Calculations on selenium on the arsenic site (Se_As) (site 2 of 4) in triclinic In3B2As4Sb (space group P1, No. 1) (1 in 16) with HSE06 yield a computed widest gap near the Fermi level of 0.550 eV and a computed gap between filled and empty levels of 0.000 eV.